{"formula": "trigonal F6HfLi2", "sg": "No. 162", "xc": "r²SCAN", "valence-band hole effective mass within the ab plane [m_e]": 12, "hole effective mass along the c axis [m_e]": 3.2}